Calculated properties

At the r2SCAN+rVV10 level, amorphous C65Si28O7 at 2.133 g/cm³ (remark: a learned potential made the glass) shows an E of 141.829 GPa, an average nearest-neighbor bond length of 1.727 angstrom, an energy of formation of 0.230 eV/atom and a hydrostatic stress (compression positive) of -2.547 GPa.

According to r2SCAN+rVV10, amorphous Si66H24O10 at 2.247 g/cm³ (remark: a learned potential made the glass) has an E of 87.698 GPa, an average coordination number Z of 3.729, an average nearest-neighbor bond length of 2.223 angstrom, an energy of formation of -0.224 eV/atom and a hydrostatic stress (compression positive) of 3.842 GPa.

At the r2SCAN+rVV10 level, amorphous C61B19H12N8 at 2.647 g/cm³ (remark: a learned potential made the glass) shows an E of 382.924 GPa, an average coordination number Z of 3.475, an average nearest-neighbor bond length of 1.510 angstrom, an energy of formation of 0.245 eV/atom and a hydrostatic stress (compression positive) of 13.346 GPa.

According to r2SCAN+rVV10, amorphous Si62H30C8 at 1.875 g/cm³ (remark: a learned potential made the glass) has an E of 67.923 GPa, an average coordination number Z of 3.985, an average nearest-neighbor bond length of 2.329 angstrom, an energy of formation of 0.154 eV/atom and a hydrostatic stress (compression positive) of -1.295 GPa.

According to r2SCAN+rVV10, melt-quenched amorphous B0.549C0.451:H (18 at.% H, mass density 2.397 g cm⁻³) (remark: a learned potential made the glass) has an E of 325.014 GPa, an average coordination number Z of 4.475, an average nearest-neighbor bond length of 1.645 angstrom, an energy of formation of 0.306 eV/atom and a hydrostatic stress (compression positive) of 10.749 GPa.

At the r2SCAN+rVV10 level, melt-quenched amorphous silicon-nitrogen-oxygen (81 at.% Si, 12 at.% N and 7 at.% O, mass density 2.475 g cm⁻³) (remark: a learned potential made the glass) shows an E of 128.756 GPa, an average nearest-neighbor bond length of 2.183 angstrom, an energy of formation of -0.274 eV/atom and a hydrostatic stress (compression positive) of 1.323 GPa.

At the r2SCAN+rVV10 level, melt-quenched amorphous boron-nitrogen (78 at.% B and 22 at.% N, mass density 2.123 g cm⁻³) (remark: a learned potential made the glass) shows an E of 224.264 GPa, an average coordination number Z of 4.435, an average nearest-neighbor bond length of 1.687 angstrom, an energy of formation of -0.206 eV/atom and a hydrostatic stress (compression positive) of -3.669 GPa.

According to r2SCAN+rVV10, amorphous Si49H20N18C13 at 1.963 g/cm³ (remark: a learned potential made the glass) has an E of 85.530 GPa, an average nearest-neighbor bond length of 1.966 angstrom, an energy of formation of -0.161 eV/atom and a hydrostatic stress (compression positive) of -3.572 GPa.

At the r2SCAN+rVV10 level, melt-quenched amorphous SiC0.613 (mass density 2.555 g cm⁻³) (remark: a learned potential made the glass) shows an E of 195.114 GPa, an average nearest-neighbor bond length of 2.043 angstrom, an energy of formation of 0.240 eV/atom and a hydrostatic stress (compression positive) of -7.968 GPa.

At the r2SCAN+rVV10 level, amorphous Si55H29N16 at 1.936 g/cm³ (remark: a learned potential made the glass) shows an E of 66.204 GPa, an average nearest-neighbor bond length of 2.132 angstrom, an energy of formation of -0.152 eV/atom and a hydrostatic stress (compression positive) of -0.744 GPa.

At the r2SCAN+rVV10 level, melt-quenched amorphous Si0.464B0.536:H (16 at.% H, mass density 1.946 g cm⁻³) (remark: a learned potential made the glass) shows an E of 96.064 GPa, an average coordination number Z of 5.012, an average nearest-neighbor bond length of 2.013 angstrom, an energy of formation of 0.197 eV/atom and a hydrostatic stress (compression positive) of -1.904 GPa.

At the r2SCAN+rVV10 level, melt-quenched amorphous C:H (7 at.% H, mass density 2.375 g cm⁻³) (remark: a learned potential made the glass) shows an E of 313.551 GPa, an average coordination number Z of 3.215, an average nearest-neighbor bond length of 1.454 angstrom, an energy of formation of 0.532 eV/atom and a hydrostatic stress (compression positive) of 2.309 GPa.

At the r2SCAN+rVV10 level, melt-quenched amorphous Si0.929N0.071:H (16 at.% H, mass density 2.285 g cm⁻³) (remark: a learned potential made the glass) shows an E of 102.173 GPa, an average nearest-neighbor bond length of 2.283 angstrom, an energy of formation of 0.134 eV/atom and a hydrostatic stress (compression positive) of 1.903 GPa.

At the r2SCAN+rVV10 level, melt-quenched amorphous boron-nitrogen (56 at.% B and 44 at.% N, mass density 2.359 g cm⁻³) (remark: a learned potential made the glass) shows an E of 241.243 GPa, an average coordination number Z of 3.280, an average nearest-neighbor bond length of 1.512 angstrom, an energy of formation of -0.758 eV/atom and a hydrostatic stress (compression positive) of 0.008 GPa.

At the r2SCAN+rVV10 level, melt-quenched amorphous SiN0.299 (mass density 2.250 g cm⁻³) (remark: a learned potential made the glass) shows an E of 120.197 GPa, an average coordination number Z of 3.697, an average nearest-neighbor bond length of 2.168 angstrom, an energy of formation of -0.152 eV/atom and a hydrostatic stress (compression positive) of -5.170 GPa.

At the r2SCAN+rVV10 level, melt-quenched amorphous Si:H (24 at.% H, mass density 2.129 g cm⁻³) (remark: a learned potential made the glass) shows an E of 89.460 GPa, an average coordination number Z of 4.000, an average nearest-neighbor bond length of 2.348 angstrom, an energy of formation of 0.228 eV/atom and a hydrostatic stress (compression positive) of 1.209 GPa.